DFT results

compound, symmetry, case, method, remark, result
non-crystalline In–Ga–Zn oxide with [In]:[Ga]:[Zn] = 2:2:1, -, "Zn atom (bonded to 4 O at 1.95 to 1.98 Å), defect-free quenched configuration #5", r2SCAN with semicore states, such values missed their lab check; a learned potential made the glass, ⁶⁷Zn quadrupole coupling constant (C_Q) 11.6 MHz
Langmuir–Hinshelwood step cyclo[C(C)CHCHC(CC)CHCH](a) + O(a) → cyclo[C(C)CCHC(CC)CHCH](a) + OH(a) over Ru(0001), -, -, harmonic transition-state theory on r2SCAN+rVV10//rev-vdW-DF2, "the same calculation in rev-vdW-DF2 missed its lab check on barriers; the barrier may be too low, as DFT didn't follow the whole path", "log10(kf/s⁻¹) at 200 °C, per site at unit coverages -8.0; log10(kf/s⁻¹) at 300 °C, per site at unit coverages -4.2; log10(kf/s⁻¹) at 400 °C, per site at unit coverages -1.5; base-10 logarithm of the per-site reverse rate constant in s⁻¹ at 300 °C and unit coverages 4.6"
Hf4CuSi4, C2/m, "r2SCAN structure, axes b < c < a", HSE06 + Boltzmann transport with a constant relaxation time, the same calculation in r2SCAN missed its lab check on Hall coefficients for a constant mean free path, direction-averaged ordinary low-field Hall coefficient RH at 295 K (negative for electrons) 8.15 ×10⁻¹⁰ m³/C
SiC, P63mc, "4H polytype, in biaxial tension in (11-20), equal strains in the plane, free along its normal", r2SCAN meta-GGA, -, mean in-plane true stress σ∥ (biaxial ε = 0.8%) 4.51 GPa; mean in-plane true stress σ∥ (biaxial ε = 2%) 10.9 GPa; mean in-plane true stress σ∥ (biaxial ε = 4%) 20.3 GPa; mean in-plane true stress σ∥ (biaxial ε = 6%) 28.3 GPa; mean in-plane true stress σ∥ (biaxial ε = 8%) 34.7 GPa; mean in-plane true stress σ∥ (biaxial ε = 10%) 39.8 GPa
amorphous Ga-Zn mixed oxide with a molar Ga-to-Zn ratio of 5:1, -, "Ga atom (bonded to 4 O; 3.94 Å from the defect) at interstitial H (charge -1; as a hydroxyl; nearest metals Zn at 2.4 Å, Ga at 2.4 Å, Ga at 2.9 Å, Ga at 3.1 Å and Ga at 3.6 Å)", r2SCAN meta-GGA, "not checked against measurements; a learned potential made the glass; metals trap two of the electrons, and in HSE06 such forms are almost never as stable as charge +1; includes a lasting rearrangement of the glass; without the cell's charged background, about 0.2 eV higher per unit of positive charge; with the core hole its sign may differ", "Ga 1s binding energy shift without final-state effects, relative to the Ga average in the defect-free film 0.21 eV; initial-state Ga 1s core-level binding energy shift relative to the same atom in the defect-free structure 0.11 eV"
the gas-phase dissociative ionization e⁻ + RuF2Cl → RuF2⁺ + Cl + 2 e⁻, -, -, PBE0-D3(BJ)//ωB97X-D3(BJ), not checked against measurements, thermochemical threshold at 0 K 12.83 eV
amorphous Al2O3 film surface with an areal OH density of 7.2/nm², -, "reaction O-[C4H12NSi]* + AlMe3 → O-AlMe2* + [C4H12NSi]Me (AlMe3 = trimethylaluminium) at a full inhibitor layer of bis(dimethylamino)dimethylsilane (bound by SiMe2(NMe2)2 + H* → SiC4H12N* + C2H7N; 1.8 per nm²), less one molecule per cell,, 1.11 nm² surface unit cell", HSE06-D3(BJ)//r2SCAN+rVV10, "not checked against measurements; from a constrained structure, not a true saddle; one patch of a glass that a learned potential made; other bonds change too; the slab has a lower form", TS energy relative to separated reactants -0.42 eV; ΔE‡ (from the adsorbed state) 1.42 eV
polar orthorhombic (Pca21) HfO2 with Be on 3.12% of the cation sites and compensating vacancies on 1.56% of the O sites, -, "(001) film at +2% biaxial strain, one quasi-random Hf31BeO63 cell, single domain, axis 1 the long one and 3 along the polarization as counted from fluorite", r2SCAN meta-GGA, not checked against measurements, C44 84 GPa; C55 50 GPa; C66 97 GPa
am-InGaZnO4 with a surface OH concentration of 6.9 per nm², -, "surface Ga atom (bonded to 3 O, and to O of the adsorbate; 1.3 Å below the adsorbate-free surface's top heavy atom) beside intact adsorbed hexafluoroacetylacetone (enol), adsorbed at a surface density of 0.86 × 10¹⁴ per cm²", r2SCAN ΔSCF on r2SCAN+rVV10 geometries, "its lab check passed, but had no case like this; one small patch, and a learned potential made the glass; the surface is metastable, as it has a lower form; at best metastable, as a reacted form is lower; a bond of the surface opens", Ga 2p3/2 CLS relative to the substrate component 0.86 eV; initial-state contribution to the Ga 2p3/2 core-level shift relative to the substrate peak 0.49 eV; final-state contribution to the Ga 2p3/2 core-level shift relative to the substrate peak 0.37 eV
ZrI2⁻ formation by electron attachment to gas-phase ZrOI2 with loss of a neutral oxygen atom, -, -, CCSD(T)//ωB97X-D3(BJ), not checked against measurements; a ground state's spin is unsure, thermochemical threshold at 0 K 6.03 eV
gas-phase reaction La(OtBu)3 + NH3 → La(NH2)(OtBu)2 + tBuOH, -, -, ωB97M(2)//PBE0-D3(BJ), not checked against measurements; the saddle lies below the separated products; the reactants first form a complex; the barrier from the reactants' complex may be much higher, "enthalpy of activation, ΔH‡, at T = 298 K for a single step, with separated reactants as the zero of enthalpy -6.6 kJ/mol"
an extra O atom in amorphous W2N, -, "in one cell, at the highest saddle of the easiest endless path, with nearby atoms W 1.96, W 2.03, W 2.05 Å away, without zero-point energy", r2SCAN meta-GGA, not checked against measurements; a cell of the glass isn't fully settled; one hop may have a higher saddle; for H in metallic glasses such barriers are mostly above the measured ones; a learned potential made the glass, activation energy for permeation per atom relative to triplet O2 gas -0.92 eV; Ea for diffusion 2.04 eV
"SiO2 (amorphous, low density)", -, "reaction Si-O + H2O → Si-OH + H-O of one molecule with one Si-O bond, attack on the Si of an SiO4 unit at one 1.63 Å bond chosen for a low saddle point, leaving O shared by 2 Si with a bridging angle of 125°", r2SCAN+rVV10, this method missed its lab check on reaction energies; the glass is a bond-switching model, "Gibbs energy of reaction ΔrG (25 °C, all partial pressures 1 bar) 0.23 eV; Gibbs energy of reaction ΔrG (400 °C, all partial pressures 1 bar) 0.83 eV; Gibbs energy of reaction ΔrG (900 °C, all partial pressures 1 bar) 1.58 eV"
"SiMe3(OMe) adsorbed on Si(100)-(2×1), with one H on each dimer atom", -, "adsorbed without dissociation, 0.85/nm²", CCSD(T)-corrected RPA+rSE//r2SCAN+rVV10, not checked against measurements, E_ads (negative for stable adsorption) -0.33 eV
amorphous Ga-Zn mixed oxide with a molar Ga-to-Zn ratio of 1:1, -, "O atom (bonded to 4 Zn at 1.90 to 2.08 Å), defect-free quenched configuration #1", HSE06 on r2SCAN geometries, such values missed their lab check; a learned potential made the glass, nuclear quadrupole coupling constant C_Q of ¹⁷O 1.72 MHz
"Sb_Ir in IrAl(110) (Al/Ir-terminated, site depth 4.4 Å)", -, -, RPBE on rescaled rev-vdW-DF2 geometries, the same calculation in rev-vdW-DF2 missed its lab check on pure metals, "substitutional incorporation energy (Sb source: gaseous SbH3 minus 3/2 H2, Ir sink: crystalline Ir) 3.63 eV"
amorphous In-Ga-Zn oxide (In:Ga:Zn = 4:1:1), -, "O atom (bonded to 3 In and 1 Zn at 1.99 to 2.28 Å), defect-free, quenched sample 3", HSE06 on r2SCAN geometries, such values missed their lab check; a learned potential made the glass, nuclear quadrupole coupling constant C_Q of ¹⁷O -1.27 MHz
the gas-phase dissociation Nb(O)Me⁻ → NbMe⁻ + O, -, -, ωB97M-V//ωB97X-D3(BJ), not checked against measurements; a ground state's spin is unsure, dissociation energy D_0 7.79 eV
reaction RhF* + H* → Rh* + HF* on Rh(111), -, -, harmonic transition-state theory on optB88-vdW//rev-vdW-DF2, "the same calculation in rev-vdW-DF2 missed its lab check on barriers; the saddle is only one stage's, and another may be higher; DFT didn't follow the whole path", "log10(kf/s⁻¹) at 200 °C, per site at unit coverages 2.9; log10(kf/s⁻¹) at 300 °C, per site at unit coverages 4.7; log10(kf/s⁻¹) at 400 °C, per site at unit coverages 5.9; base-10 logarithm of the per-site reverse rate constant in s⁻¹ at 300 °C and unit coverages 10.6"
the reaction NH2* + O* → NH* + OH* on Ni/Si-terminated NiSi(111), -, -, harmonic transition-state theory on r2SCAN+rVV10//rev-vdW-DF2, the same calculation in rev-vdW-DF2 missed its lab check on barriers; no saddle was found on the path, "log10(kf/s⁻¹) at 200 °C, per site at unit coverages 4.7; log10(kf/s⁻¹) at 300 °C, per site at unit coverages 6.0; log10(kf/s⁻¹) at 400 °C, per site at unit coverages 6.9; base-10 logarithm of the per-site reverse rate constant in s⁻¹ at 300 °C and unit coverages 8.9"
"monoclinic (P21/c) HfO2 with La on 6.25% of the cation sites, Sc on 6.25% of the cation sites and compensating vacancies on 3.12% of the O sites", -, "stress-free, one quasi-random Hf28La2Sc2O62 cell", HSE06 hybrid DFT, not checked against measurements, computed band gap (counting any defect levels) 5.58 eV
gaseous BH3, -, 10 Pa in 100 Pa of N2, r2SCAN-D4//PBE0-D3(BJ), not checked against measurements, "equilibrium monomer fraction at 100 °C (log10, fraction of formula units) -7.6; equilibrium monomer fraction at 200 °C (log10, fraction of formula units) -4.8; equilibrium monomer fraction at 300 °C (log10, fraction of formula units) -3.0; equilibrium monomer fraction at 400 °C (log10, fraction of formula units) -1.7"
wurtzite-type Al0.83Sc0.17N containing O at 6.25% of anion sites and charge-balancing cation vacancies at 2.08% of cation sites, -, "no applied stress, one SQS realization with cell contents Al39Sc8N45O3", r2SCAN+rVV10, not checked against measurements, unit-cell edge length a 3.182 Å; cell length c 4.977 Å
non-crystalline In–Ga–Zn oxide with [In]:[Ga]:[Zn] = 1:3:2, -, "Zn atom (bonded to 4 O; 3.80 Å from the defect) at an O vacancy (charge +2; the missing O was bonded to 1 In, 1 Ga and 1 Zn; nearest metals Zn at 2.4 Å, In at 2.5 Å, Ga at 2.8 Å, Zn at 3.1 Å and Zn at 3.3 Å)", r2SCAN meta-GGA, such values missed their lab check; a learned potential made the glass, ⁶⁷Zn quadrupole coupling constant (C_Q) -16.9 MHz; η (EFG) 0.27
Al3Pt2, P-3m1, exactly stoichiometric, r2SCAN + transition-state theory with r2SCAN vibrations, this method missed its lab check on diffusion in compounds; a lower path may exist, activation energy for net-transport (non-tracer) diffusion of Pt in the basal plane at 300 °C 3.79 eV; log10 of the mass-transport (not tracer) diffusion coefficient of Pt in cm²/s at 100 °C in the basal plane -51.8; log10 of the mass-transport (not tracer) diffusion coefficient of Pt in cm²/s at 300 °C in the basal plane -33.9; log10 of the mass-transport (not tracer) diffusion coefficient of Pt in cm²/s at 400 °C in the basal plane -29.0; pre-exponential factor of the net-transport (non-tracer) diffusion coefficient of Pt in the basal plane 0.3 cm²/s; basal-plane activation volume ΔV* of the net-transport diffusion coefficient of Pt (not the tracer coefficient) -0.22 atomic volumes
reaction InH2(NiPr2)⁺(g) → InH(NiPr2)⁺(g) + H(g), -, -, ωB97M-V//ωB97X-D3(BJ), not checked against measurements, dissociation energy D_0 1.91 eV
gaseous TaHCl3, -, name: trichlorohydridotantalum, ωB97X-D3(BJ), -, max. bond angle Cl-Ta-H 113 deg
ferroelectric TaLiO3, -, "Y-for-Ta substitution (Y_Ta), Δμi = 0 for all elements, relative to the elemental phases", r2SCAN with HSE06 band edges, not checked against measurements, defect formation energy at mid-gap 1.55 eV; most stable charge state with the Fermi level at midgap -2 e
gas-phase ion-pair formation e⁻ + GaHMe2 → GaMe2⁺ + H⁻ + e⁻, -, -, PBE0-D3(BJ)//ωB97X-D3(BJ), not checked against measurements, thermochemical threshold at 0 K 8.61 eV
atomic Cl adsorbed on Mo(110) precovered with 8.0 N per nm², -, 1.12 nm² cell, r2SCAN+rVV10//rev-vdW-DF2, the same calculation in rev-vdW-DF2 missed its lab check on clean surfaces, adsorption energy (negative values indicate binding) -3.53 eV; weakening of adsorption relative to the clean surface (positive if weaker) 1.04 eV
single Y adatom on a free-standing pristine 1T-SnS2 monolayer, -, -, HSE06+rVV10 on r2SCAN+rVV10 geometries, not checked against measurements; a lower path may be missing, through-sheet diffusion barrier from the deepest site 3.97 eV
HfO2 (polar orthorhombic Pca2₁) doped with Sc on 6.25% of the cation sublattice and charge-balanced by vacancies on 1.56% of O sites, -, "(111) film, -2% biaxial strain, one Hf30Sc2O63 SQS", r2SCAN+rVV10, -, average Bader charge of Sc 2.11 e; average Bader charge of Hf 2.72 e; average Bader charge of O -1.36 e